First-principles data

Calculations on ScFrTe2 in P63/mmc with rVV10 yield an atomic volume of 37.3 Å^3/atom.
Calculations on Mo2TiTe6 in C2/m (on the lattice of Zr2TiTe6) with rev-vdW-DF2 yield an average DOS within approximately ±0.2 eV of the Fermi level of 0.605 states/eV per atom.
Calculations on AgPt2Pd2Ba in Imm2 with MS-B86bl yield an average DOS within approximately ±0.2 eV of the Fermi level of 0.558 states/eV per atom.
With HSE, we obtain for PtRbO6I in P312 a computed smallest valence-to-conduction band gap at the same k-point of 3.880 eV.